Calculated properties

Formula, Space group, System, Functional, Remark, Result, observed
RbTa(PO4)2, C2/m, -, r2SCAN+rVV10, -, density 4.13 g/cm³; energy above competing phases -14 meV/atom; cohesive energy 5.96 eV/atom, -
ZnSiSb2, I-42d, -, DD-r2SCANH with spin-orbit coupling, -, calculated band gap 0.91 eV, -
PdAl35N36, P3m1, -, DFT (r2SCAN), -, bulk modulus 208 GPa, -
LiSc(CN2)2, Pbcn, -, r2SCAN+rVV10, -, magnetic moment 0.00 μB per atom, -
low-temperature argyrodite Cu8GeS6, -, -, "derived from HSE06, and from the study of doping limits (r2SCAN, against HSE06's band edges)", -, span between the two doping limits 0.67 eV, -
Ir2SrGe2, No. 139, -, r2SCAN+rVV10, -, magnetic moment 0.00 μB per atom, -
AlTa2C MAX phase, -, -, DFT (r2SCAN), -, formation energy -0.59 eV per atom, -
NaSr3Be3B3O9F4, No. 160, -, HSEsol, -, calculated least direct gap 6.77 eV; density 3.60 g/cm³; energy above competing phases 57 meV/atom, -
Ba2ZnP2O8(001), No. 14, -, DFT (r2SCAN), perhaps lowered by a distortion, surface energy 0.47 J/m², -
Au4Th3Si4, No. 71, -, DFT (r2SCAN), -, formation energy -0.75 eV per atom, -
PbZr3C(101), No. 62, -, DFT (r2SCAN), -, surface energy 1.53 J/m², -
Ba2Sb2O7, No. 74, -, r2SCAN+rVV10, -, bulk modulus 144 GPa, -
Pr2NiIr3, R-3m, -, DFT (r2SCAN), 4f levels left out, calculated band gap 0.00 eV, -
W3Ta5(102), No. 123, -, r2SCAN+rVV10, -, work function 4.22 eV, -
Si2BAs, No. 122, Co_i, "the study of a defect (r2SCAN, against HSE06's band edges)", -, "defect's formation energy in mid-gap, under the growth that favours it 2.84 eV; interstitial's formation energy in mid-gap, from its element 1.63 eV", -
calciotantite (Ta4CaO11), -, Fe_i, "the study of a defect (r2SCAN, against HSE06's band edges)", -, "defect's formation energy in mid-gap, under the growth that favours it 0.09 eV; interstitial's formation energy in mid-gap, from its element 0.09 eV", -
CoTi7C16O48, No. 2, -, hybrid DFT (HSE06), -, calculated band gap 0.97 eV, -
Cu5(NH3)4(CN)6, No. 14, -, r2SCAN+rVV10, -, magnetic moment 0.00 μB per atom, -
Al4GdLa(111), No. 216, -, DFT (r2SCAN), -, surface energy 1.21 J/m², -
NbSe2, No. 194, -, vdW-DF3-opt2, -, formation energy -0.88 eV per atom, -
Th5PSe4(31-2), No. 12, -, DFT (r2SCAN), -, work function 2.61 eV, -
Al6Fe, No. 63, -, DFT (r2SCAN), -, formation energy -0.13 eV per atom, -
NbZr2Ge2(221), No. 127, -, DFT (r2SCAN), -, work function 4.00 eV, -
BaRhHf7O16, P1, (1-20) surface, DFT (r2SCAN), -, surface energy 1.12 J/m², -
Rh4CaP3, No. 123, -, DFT (r2SCAN), -, bulk modulus 167 GPa, -
Sc2LaO4(110), No. 63, -, r2SCAN+rVV10, -, surface energy 1.54 J/m², -
CrV, No. 221, -, DFT (r2SCAN), -, largest atomic moment 1.69 μB; magnetisation 0.33 T; size of the spin polarisation at Fermi level 66 %, -
MgZn2(AsO4)2, P21/c, -, hybrid DFT (HSE06), -, calculated band gap 4.93 eV, -
R-phase NiTi, No. 147, -, DFT (r2SCAN), -, bulk modulus 166 GPa, NiTi (phase not stated): bulk modulus = 140 GPa
MgBa4Si2N6, No. 70, -, "derived from HSE06, and from the study of doping limits (r2SCAN, against HSE06's band edges)", -, span between the two doping limits 2.17 eV, -
NiZrGe2, No. 55, elements: metals, DFT (r2SCAN), -, energy of the cheapest swap of two unlike atoms 1.88 eV, -
Ru3Ta2Pu, No. 164, -, DFT (r2SCAN), the magnetic order is undecided, magnetic moment 0.75 μB per atom, -